Calculated properties

BaSrSnGeN4 (space group I-4) was studied in GGA-PBEsol, where its me* equals 0.27 m_e.
Within HSE06+D3(BJ), a 2D form of WMoS2Se2 (space group Pmc2_1) (2 layers) (remark: doubtful) is found to have a me* of 0.40 m_e.
SrCaGeO4 (space group Cmcm) was studied in r²SCAN, where its me* equals 0.42 m_e.
Rb2PdBrCl2I (space group Amm2) was studied in LAK, where its me* equals 0.63 m_e.
PbGe3STe3 (space group Cm) was studied in LDA (remark: doubtful), where its me* equals 0.27 m_e.
Within LDA, a sheet of SnH2F2 (space group P21) (1 layer) (remark: doubtful) is found to have a me* of 0.90 m_e.
MgZnGa2Al2O8 (space group Imm2) was studied in AK13, where its me* equals 0.38 m_e.
Within GGA-PBEsol, Bi4Al3GaO12 (space group P2) is found to have a me* of 0.36 m_e.
Within N12, Pb5SSe4 (space group I4/m) is found to have a me* of 0.14 m_e.
yttrium disulfide (space group C2/m) was studied in LDA, where its me* equals 0.41 m_e.
Sr4SiGeO8 (space group Cmmm) was studied in GGA-PBEsol, where its me* equals 0.43 m_e.
Within GGA-PBEsol, ZnSnGeO5 (space group C2/c) is found to have a me* of 0.26 m_e.
Within mBJ, Cs5AuAs2 (space group R-3m) is found to have a me* of 0.51 m_e.
Within r²SCAN, Fr3KBr4 (space group Cmmm) is found to have a me* of 0.36 m_e.
TlHClBr (space group Cm) was studied in HLE17, where its me* equals 0.75 m_e.
Ga4B2N4AsP (space group Cm) was studied in LDA (remark: doubtful), where its me* equals 0.22 m_e.
CdZn2SeTe2 (space group I-4m2) was studied in r²SCAN+D4, where its me* equals 0.11 m_e.
NiC4N2H8O4 (space group C2/m) was studied in HSE, where its me* equals 1.64 m_e.
ordered Hf0.5Zr0.5S3 (space group Pm) was studied in HSE06+D3(BJ) (remark: doubtful), where its me* equals 0.71 m_e.
Within HSE06+D3, a 2D form of boron monoselenide (space group R3m) (4 layers) is found to have a me* of 0.29 m_e.
Within TM, Li2SnS2Se (space group Cmc21) is found to have a me* of 0.44 m_e.
Within HSE06+D3, a 2D form of Al2S2Se (space group C2/m) (4 layers) (remark: doubtful) is found to have a me* of 0.67 m_e.
A sheet of HfMo2O8 (space group P-3m1) (1 layer) was studied in LDA, where its me* equals 0.65 m_e.
BeZn2STe2 (space group P63mc) was studied in GGA-PBEsol, where its me* equals 0.16 m_e.
Li2SiTeSe2 (space group Cmc2_1) was studied in r²SCAN, where its me* equals 0.58 m_e.
Within MGGAC, Cd2HgS2Te (space group Imm2) is found to have a me* of 0.14 m_e.
Within mBJ, RbKPtTe2 (space group Imm2) (remark: doubtful) is found to have a me* of 0.52 m_e.
Within mTASK, K2Pd3Te4 (space group Fmmm) is found to have a me* of 0.65 m_e.
Within MGGAC, InAlSe3 (space group Cc) is found to have a me* of 0.28 m_e.
Within mBJ, LaYSn2Sb2O12 (space group P31m) is found to have a me* of 0.81 m_e.
Within optB88-vdW, Hf2PtSe4Te2 (space group Cm) (remark: doubtful: the gap is so narrow that the bands may be inverted) is found to have a me* of 1.38 m_e.
Al2SeSTe (space group Cc) was studied in WC (remark: doubtful), where its me* equals 0.39 m_e.